Calculated properties

Formula	Space group	Theory	Remark	HSE06 mean altermagnetic band splitting [eV]
BiNiO2F	Imma	HSE06	-	0.053
Cr2Ti3SiO10	C2	HSE06	-	0.146
Mn2VI6	Pnnm	HSE06	-	0.038
Y2CuO4	Cmce	HSE06	-	0.013
PaMoO4	I41md	HSE06	-	0.061
VSCl	Cc	a test of r2SCAN+rVV10's magnetic order (no splitting calculated)	not an altermagnet	0.000
FeO (iron(II) oxide)	P21/c	a test of r2SCAN's magnetic order (no splitting calculated)	-	0.000
Cs2Ni2Mo3O12	P213	HSE06	-	0.005
Sc2MoN3	C222	HSE06	-	0.045
KMn2AsTe	I4mm	HSE06	-	0.320
Cs3Mn3InAsF9	P-421m	HSE06	-	0.143
NiFeO2(OH)2	Cc	a test of r2SCAN+U's magnetic order (no splitting calculated)	not an altermagnet	0.000
Ca2RuNbO7	Ima2	HSE06	-	0.041
MnFeO3	Cc	HSE06	-	0.070
Fe2V2O7	C2/c	HSE06	-	0.011
Fe2SiO4 (iron orthosilicate)	Fddd	a test of r2SCAN's magnetic order (no splitting calculated)	not an altermagnet	0.000